## Mn23SbO48 [Cmmm]
r2SCAN+U results
volumetric mass density: 5.28 g cm⁻³
decomposition energy (negative if stable): 5 meV per atom
density of states at the Fermi energy: 0.06 per eV per atom

## ZrOsTe [F-43m]
r²SCAN results
modulus of rigidity (G): 73 GPa
Young's modulus: 191 GPa

## Sc5As4S [Immm]
r²SCAN results
mean atomic volume: 20.0 Å³/atom

## AlMoO2(OH)2 [P2_1]
r2SCAN+U results
calculated electronic band gap: 3.83 eV

## ordered Zr0.5Ti0.5O2 [P2/c], temperature: 300
r²SCAN results
κL along c at room temperature (r2SCAN-BTE): 7.67 W/(m K)

## Ba6Pb10Zr5O16S10 [I4/mmm]
Meep, on r2SCAN with the gap of HSE06 results
extinction ratio of the wire-grid polariser at a wavelength of 365 nm: 40.9 dB
transmittance of the wire-grid polariser at a wavelength of 365 nm: 61 %

## Ta4C3S2 [P-3m1]
r2SCAN+D4 results
formation energy per atom: -0.90 eV atom⁻¹

## Sr2Y6SbSe7 [Fm-3m]
GGA-PBEsol results
volumetric mass density: 5.73 g cm⁻³
decomposition energy (negative if stable): 42 meV per atom
density of states at the Fermi energy: 0.30 per eV per atom

## MgAlTi6N8 [Fm-3m]
r²SCAN results
optical transmission window width above the lowest-energy plasmon: 0.00 eV
bandwidth of hyperbolic dispersion: 0.00 eV
chroma C*: 33
CIE L*: 53
red–green coordinate a*: 33
color coordinate b*: 3

## SrGa2Si4 [Cmc2_1], spin-restricted
r²SCAN results
formation energy per atom: -0.23 eV atom⁻¹

## PbSe2 [I4/mcm]
r2SCAN+rVV10 results
formation energy per atom: -0.42 eV atom⁻¹

## SnGe2N2 [Cmc21], temperature: 300
HSE results
phonon thermal conductivity in the direction of highest conductivity at room temperature from HSE06 Boltzmann transport calculations: 30.50 W/(m K)
isotropic average of κl at room temperature in the absence of isotopic disorder (HSE06 Boltzmann transport calculation): 24.60 W/(m K)
four-phonon scattering fraction for heat-carrying phonons at room temperature (BTE, HSE06): 4.0 %
phonon mean free path at 50% cumulative lattice thermal conductivity at room temperature (BTE, HSE06): 281.8 nm
lattice thermal conductivity κa at room temperature (Boltzmann transport, HSE06 hybrid functional): 17.40 W/(m K)
HSE06-BTE κl ∥ b at room temperature: 21.53 W/(m K)

## Ni2SbTe2 [P6_3/mmc]
r²SCAN results
electrical resistivity of a square nanowire 8 nm wide at room temperature (r2SCAN): 38.4 μΩ cm

## Ca3AlO [Pm-3m]
r²SCAN results
remark: the magnetic order is undecided
total magnetic moment per atom: 0.10 μ_B/atom

## Li5Si3 [R-3m], spin-orbit: if heavy
anisotropic Eliashberg theory in r2SCAN results
anisotropic Eliashberg Tc with the r2SCAN functional (incl. SOC correction, if any): 1.7 K

## GeSeS [Pnna]
vdW-DF-cx results
energy of exfoliation: 20.6 meV/Å^2